Calculated properties

Crystal; Space group; System; Method; Remark; Result
monoclinic Sc₃AsTe₃; #11; neutral vacant As site (Va(As)), 28-atom cell; HSE06; -; near-Fermi-level density of states (DOS, window half-width ≈ 0.4 eV) 0.192 states/eV per atom
tetragonal Ta₄N₅; #87; As at the N position (As(N)) (4-fold site), 1 in 20; PBEsol; -; near-Fermi-level density of states (DOS, window half-width ≈ 0.4 eV) 0.277 states/eV per atom
Al₆PdLa₂; -; slab model of the (101̄0) surface, about 10 Å thick (on the ordered crystal's own axes), with Zn for the outermost Al; HSE06; -; near-Fermi-level density of states (DOS, window half-width ≈ 0.2 eV) 0.427 states/eV per atom
triclinic Ge₂₃Se; #1; far pair; GFN1-xTB (tight binding); doubtful: the cells may differ in a second way, such as a distortion that only some of them made, so their differences needn't come from the stated change; pair binding energy (negative = bound) -1.047 eV